Calculated properties

In2GaAlO6 (R3), Pb substituting for Ga, 1 in 4 / MACE-MPA-0 (machine-learned potential) / energy of substitution: 3.5 eV
In$_{2}$AlAsSb$_{2}$ (P3m1), $\mathrm{Cd_{Al}}$, site fraction 1/4 / SevenNet-0 (machine-learned potential) / energy of substitution: 0.0 eV
beta-Ti$_{3}$Au, $\mathrm{Cu_{Au}}$, site fraction 1/8 / LDA (remark: doubtful: it includes the strain energy of another functional's geometry) / energy of substitution: 1.5 eV
ordered Cd$_{0.5}$Hg$_{0.5}$S (R3m), $\mathrm{As_{S}}$ (next to 1 Cd and 3 Hg), site fraction 1/14 / r²SCAN / energy of substitution: 1.7 eV
TaMoSe$_{2}$Te$_{2}$ (P3m1), $\mathrm{I_{Te}}$ (next to 3 Ta), site fraction 1/8 / PET-OMAD-S (machine-learned potential) (remark: doubtful: it includes the strain energy of another functional's geometry) / energy of substitution: -0.2 eV
In$_{5}$AlN$_{6}$ (P3m1), $\mathrm{As_{N}}$ (site 1 of 6), site fraction 1/18 / vdW-DF2 (remark: doubtful: it includes the strain energy of another functional's geometry) / energy of substitution: 1.4 eV
Sr$_{2}$NCl (strontium nitride chloride) (R$\bar{3}$m), $\mathrm{C_{N}}$, 1-in-7 doping, with +1% equibiaxial strain parallel to (0001) / PBEsol / energy of substitution: 4.0 eV
TiRuO$_{4}$ (Cmmm), $\mathrm{In_{Ti}}$, site fraction 1/4 / optB86b-vdW (remark: doubtful: it includes the strain energy of another functional's geometry) / energy of substitution: 5.2 eV